Crystal  Symmetry  Theory  Remark  Result
Li2MnBr4  Cmmm  r2SCAN+U  or more  effective electron mass m_n* in the direction of largest mass 50 m₀; highest hole effective mass in any crystal direction 50 m₀
Cs2Tl2V2O7  P-3m1  DFT (r2SCAN)  -  effective electron mass m_n* in the direction of largest mass 42.05 m₀; hole effective mass in the lightest direction 0.58 m₀; energy separation between the highest and second-highest valence bands at the VBM k-point 0.77 eV; minimum splitting between the top two valence bands near the VBM 0.68 eV
Dion–Jacobson layered perovskite CsBa2Ta3O10  -  DFT (r2SCAN)  or more  effective electron mass m_n* in the direction of largest mass 50 m₀; highest hole effective mass in any crystal direction 50 m₀
CuSnTaS5  P21/m  DFT (r2SCAN)  or more  effective electron mass m_n* in the direction of largest mass 50 m₀; highest hole effective mass in any crystal direction 50 m₀
Y2MoO6  I41/acd  a calculation of effective masses (r2SCAN on HSE06's structure, without spin-orbit coupling)  or more  effective electron mass m_n* in the direction of largest mass 50 m₀; highest hole effective mass in any crystal direction 50 m₀
KMo2SbO8  P-1  DFT (r2SCAN)  or more  effective electron mass m_n* in the direction of largest mass 50 m₀
alpha-TiNBr  Pmmn  r2SCAN+rVV10  or more  effective electron mass m_n* in the direction of largest mass 50 m₀; highest hole effective mass in any crystal direction 50 m₀
Ac2GeI2  R-3m  r2SCAN+D4  or more  effective electron mass m_n* in the direction of largest mass 50 m₀
Ba2HfS4  I4/mmm  a calculation of effective masses (r2SCAN on HSE06's structure, without spin-orbit coupling)  or more  effective electron mass m_n* in the direction of largest mass 50 m₀
Sr3PbS4  P4/mmm  DFT (r2SCAN)  or more  effective electron mass m_n* in the direction of largest mass 50 m₀
Ba3Mn2Cd4Sb6  P-3m1  r2SCAN+rVV10  or more  effective electron mass m_n* in the direction of largest mass 50 m₀
GaHfS4Cl  Pmmn  r2SCAN+rVV10  or more  effective electron mass m_n* in the direction of largest mass 50 m₀; highest hole effective mass in any crystal direction 50 m₀
Ca2InTa3O10  P4/mmm  DFT (r2SCAN)  or more  effective electron mass m_n* in the direction of largest mass 50 m₀; highest hole effective mass in any crystal direction 50 m₀
ScGeTe3  R-3  DFT (r2SCAN)  or more  effective electron mass m_n* in the direction of largest mass 50 m₀
BiNbO2Cl4  Pm  r2SCAN+rVV10  or more  effective electron mass m_n* in the direction of largest mass 50 m₀; highest hole effective mass in any crystal direction 50 m₀
NaTiON  Pbcm  DFT (r2SCAN)  or more  effective electron mass m_n* in the direction of largest mass 50 m₀; highest hole effective mass in any crystal direction 50 m₀
Ba2BiPaO6  P21/c  a calculation of effective masses (r2SCAN on HSE06's structure, without spin-orbit coupling)  or more  effective electron mass m_n* in the direction of largest mass 50 m₀
WS4  C2  r2SCAN+D4  or more  effective electron mass m_n* in the direction of largest mass 50 m₀
TaO2I  Cmcm  DFT (r2SCAN)  or more  effective electron mass m_n* in the direction of largest mass 50 m₀
TlCa2Nb3O10  P21/c  DFT (r2SCAN)  or more  effective electron mass m_n* in the direction of largest mass 50 m₀
MnBr2  P-3m1  r2SCAN+U+rVV10  or more  effective electron mass m_n* in the direction of largest mass 50 m₀; highest hole effective mass in any crystal direction 50 m₀
CsPb2Nb3O10  Pmc21  DFT (r2SCAN)  or more  effective electron mass m_n* in the direction of largest mass 50 m₀; highest hole effective mass in any crystal direction 50 m₀
SmSI-type HfNCl  -  r2SCAN+D4  or more  effective electron mass m_n* in the direction of largest mass 50 m₀
ZrNCl  R-3m  r2SCAN+D4  or more  effective electron mass m_n* in the direction of largest mass 50 m₀
CaSi2H4I2  P3m1  DFT (r2SCAN)  or more  effective electron mass m_n* in the direction of largest mass 50 m₀; highest hole effective mass in any crystal direction 50 m₀
Li2TeO3  C2/c  r2SCAN+rVV10  or more  effective electron mass m_n* in the direction of largest mass 50 m₀
WSi2N4  P63/mmc  DFT (r2SCAN)  or more  effective electron mass m_n* in the direction of largest mass 50 m₀
PbMnTeI2  P3m1  r2SCAN+rVV10  or more  effective electron mass m_n* in the direction of largest mass 50 m₀
Cs2AgAuBr6  I4/mmm  r2SCAN+rVV10  or more  effective electron mass m_n* in the direction of largest mass 50 m₀; largest effective mass of either carrier type along any direction 50 m₀
TiSb2O6  P3  r2SCAN+rVV10  or more  effective electron mass m_n* in the direction of largest mass 50 m₀
La2GeI2  R-3m  DFT (r2SCAN)  or more  effective electron mass m_n* in the direction of largest mass 50 m₀
HfNbHS4  P3m1  r2SCAN+D4  or more  effective electron mass m_n* in the direction of largest mass 50 m₀; highest hole effective mass in any crystal direction 50 m₀